| compound | case | functional | remark | average bond length for the stretching mode [Å] |
|---|---|---|---|---|
| α-cristobalite SiO2(101) surface with 4.9 single silanol groups per nm² | band of the Si-O stretch of OH bonded to Si (mixed with the motion of the slab's own bonds; bend of OH bonded to Si; the higher in wavenumber of 2 such; 2 modes per cell) at the reacting site after the step O-H* + SiMe3(NEt2) → O-SiMe2(NEt2)* + CH4, A_cell = 1.6 nm² | GGA-PBEsol | the product may have lower forms | 1.627 |